Computed values

Compound  Symmetry  System  Method  Remark  Result
Ru  P63/mmc  cleavage through a sheet of interstitial H in the (0001) plane, 3.95 H per nm² or 1 per 4 primitive cells of the plane, neutral cell, cut between atomic planes 2.13 Å apart  PBEsol on rescaled r2SCAN geometries  not checked against measurements  change in the rigid work of separation per H atom (from the pure crystal's) -1.01 eV; peak traction (in rigid separation, estimated at r2SCAN's peak opening) 39.1 GPa; relative change in the peak traction (from the pure crystal's, estimated at r2SCAN's peak opening) -7.2 %
Cu  Fm-3m  (111) cleavage through a layer of interstitial H, Γ_H = 9.04 nm⁻² (1 per 2 primitive 2D cells), cell charge q = 0, cleaved between atomic planes spaced by 2.06 Å  r2SCAN  not checked against measurements  change in the rigid work of separation per H atom (from the pure crystal's) -0.60 eV; peak traction (in rigid separation) 17.2 GPa; relative change in the peak traction (from the pure crystal's) -22.8 %
Al  Fm-3m  (111) cleavage through a layer of interstitial H, 29.04 H atoms/nm² (2 per primitive in-plane cell), charge-neutral supercell, cleaved between atomic layers 2.30 Å apart  PBEsol on rescaled r2SCAN geometries  not checked against measurements; the guests by themselves already part the crystal  change in the rigid work of separation per H atom (from the pure crystal's) -0.07 eV; peak traction (in rigid separation, estimated at r2SCAN's peak opening) 11.9 GPa; relative change in the peak traction (from the pure crystal's, estimated at r2SCAN's peak opening) -2.2 %
Mo  Im-3m  cleavage through a sheet of interstitial H in the (100) plane, 20.14 H per nm² or 2 per primitive cell of the plane, neutral cell, cut between atomic planes 1.58 Å apart  r2SCAN+rVV10 on r2SCAN geometries  not checked against measurements; r2SCAN probably overstates the clean faces' magnetism  change in the rigid work of separation per H atom (from the pure crystal's) -1.11 eV; peak traction (in rigid separation, estimated at r2SCAN's peak opening) 31.2 GPa; relative change in the peak traction (from the pure crystal's, estimated at r2SCAN's peak opening) -30.0 %
Rh  Fm-3m  (111) cleavage through a layer of interstitial H, Γ_H = 4.0 nm⁻² (1 per 4 primitive 2D cells), cell charge q = 0, cleaved between atomic planes spaced by 2.19 Å  r2SCAN  not checked against measurements  change in the rigid work of separation per H atom (from the pure crystal's) -0.74 eV; peak traction (in rigid separation) 31.7 GPa; relative change in the peak traction (from the pure crystal's) -8.3 %
AlN  P6$_3$mc  (10-10) cleavage through a layer of interstitial H, wurtzite-type, 1 H per planar primitive cell (6.47 at./nm²), electrically neutral cell, fracture through the 1.79 Å gap between atomic planes, Al and N in the outermost layer of each face  r2SCAN+rVV10 on r2SCAN geometries  not checked against measurements  change in the rigid work of separation per H atom (from the pure crystal's) -1.11 eV; peak traction (in rigid separation, estimated at r2SCAN's peak opening) 38.9 GPa; relative change in the peak traction (from the pure crystal's, estimated at r2SCAN's peak opening) -14.2 %
Si  Fd-3m  cleavage through a sheet of interstitial H in the (111) plane, 1.95 H per nm² or 1 per 4 primitive cells of the plane, neutral cell, cut between atomic planes 2.36 Å apart  PBEsol on rescaled r2SCAN geometries  not checked against measurements; may be of another magnetic state  change in the rigid work of separation per H atom (from the pure crystal's) -2.23 eV; peak traction (in rigid separation, estimated at r2SCAN's peak opening) 17.6 GPa; relative change in the peak traction (from the pure crystal's, estimated at r2SCAN's peak opening) -17.7 %
Pt  Fm-3m  (111) cleavage through a layer of interstitial H, Γ_H = 3.72 nm⁻² (1 per 4 primitive 2D cells), cell charge q = 0, cleaved between atomic planes spaced by 2.27 Å  PBEsol on rescaled r2SCAN geometries  not checked against measurements  change in the rigid work of separation per H atom (from the pure crystal's) -1.01 eV; peak traction (in rigid separation, estimated at r2SCAN's peak opening) 26.0 GPa; relative change in the peak traction (from the pure crystal's, estimated at r2SCAN's peak opening) -15.2 %
Co  P6$_3$/mmc  (0001) cleavage through a layer of interstitial H, 19.12 H atoms/nm² (1 per primitive in-plane cell), charge-neutral supercell, cleaved between atomic layers 1.98 Å apart  r2SCAN on rescaled PBEsol geometries  not checked against measurements  change in the rigid work of separation per H atom (from the pure crystal's) -0.50 eV; peak traction (in rigid separation, estimated at PBEsol's peak opening) 26.0 GPa; relative change in the peak traction (from the pure crystal's, estimated at PBEsol's peak opening) -25.4 %